Calculated properties

r2SCAN run on Ti3Sb [Cmme] finished: net magnetic moment μ = 0.00 μB/atom